compound; symmetry; method; mh* (harmonic average over directions) [m0]; G_Hill [GPa]; E_Hill [GPa]; elastic stiffness constant C11 [GPa]; elastic stiffness constant C12 [GPa]
Na2Mg2AsSb; P4mm; N12; 0.398; 20.47; 50.80; 75.49; 9.24